DFT results

| formula | case | functional | remark | result |
|---|---|---|---|---|
| hydroxylated w-ZnO(0001) with a bridging OH coverage of 5.6 nm⁻² | surface O atom (bonded to H and 3 Zn; level with the adsorbate-free surface's top heavy atom) beside the adsorbed product of the step OH* + EtSH → SEt* + H2O, 0.92 nm⁻² coverage | r²SCAN on r²SCAN+rVV10 geometries | the slab has an unscreened polarization field; the product may have lower forms | O Bader charge (ground state) -1.31 e; Q_Bader of O (final state, incl. core-hole charge) -0.84 e |
| niobium–ruthenium neutral-atom pair in isolation | lowest electronic state found, unrestricted calculation | scalar-relativistic r²SCAN | - | total spin squared ⟨S²⟩ at an interatomic distance of 0.7 Å 3.76; total spin squared ⟨S²⟩ at an interatomic distance of 0.8 Å 0.77; total spin squared ⟨S²⟩ at an interatomic distance of 0.9 Å 0.77; total spin squared ⟨S²⟩ at an interatomic distance of 1 Å 0.77; total spin squared ⟨S²⟩ at an interatomic distance of 1.1 Å 0.80; total spin squared ⟨S²⟩ at an interatomic distance of 1.2 Å 0.94 |
| charge-compensated Gd/Ti co-doped polar orthorhombic HfO2 (Pca2_1) with Gd on 12.5% and Ti on 6.25% of cation sites and vacancies on 3.12% of O sites | cell and ions relaxed to zero stress, single Hf26Gd4Ti2O62 SQS cell, single-domain state, 1 along the long axis, 3 along P measured from the fluorite phase | HSE | not checked against measurements; the polar phase is strongly distorted | d33 -1.0 pm/V; d31 -2.0 pm/V; d32 -0.5 pm/V; d15 0.1 pm/V; d24 7.4 pm/V; film piezoelectric modulus d33,f under substrate clamping, along c -1.63 pm/V |
| the reaction Ir(CH2CHCHCH2)(Cp)* → Ir(Cp)* + CH2CHCHCH2* on Ir(211) | - | rev-vdW-DF2 | - | dTS(Ir-C), breaking bond 2.67 Å; ν_imag of the transition state (magnitude, slab frozen) 195 1/cm; net adsorbate charge at the transition state from Bader analysis -0.20 e; ZPE correction to Ea,fwd -0.05 eV |
| Ag lattice-matched in-plane to an W(110) substrate | - | rev-vdW-DF2 | the same calculation in r2SCAN+rVV10 missed its lab check on wetting | differential formation energy per atom of monolayer 1, unstrained bulk metal reference (wetting if negative) -0.36 eV; formation energy per atom of monolayer 2 relative to the unstrained bulk metal -0.03 eV; formation energy per atom of monolayer 3 relative to the unstrained bulk metal 0.04 eV; excess surface energy of the monolayer-covered substrate over the bare substrate, bulk-metal reference -0.82 J m⁻²; monolayer binding energy per adatom, relative to atoms in vacuum, for the first ML (> 0 if bound) 3.13 eV; energy per film atom to move the first monolayer from on top of the substrate to just below its top layer 1.80 eV |
| α-quartz SiO2 | interstitial calcium, in the most stable geometry along its diffusion pathway | GGA-PBEsol | not checked against measurements | relaxation volume for q = +2, EF at the VBM 13.5 Å³; relaxation volume at charge +2, Fermi level at the bottom of the conduction band 38.5 Å³ |
| gas-phase dissociation AlMe2(OiPr) → AlMe(OiPr) + CH3 | - | CCSD(T)//ωB97X-D3(BJ) | not checked against measurements | bond dissociation energy at 0 K 3.54 eV |
| clean Si(001)-(2×1) surface with Ge as the topmost atomic layer | reaction PH3(g) → PH2* + H* (dissociative adsorption) at the two atoms of one dimer (bare Ge and bare Ge), A = 2.36 nm² per surface cell | r²SCAN+rVV10 | not checked against measurements | adsorption energy before reaction, E(adsorbed) − E(separated) -1.08 eV; ΔE_rxn from the separated reactants to the product -1.60 eV |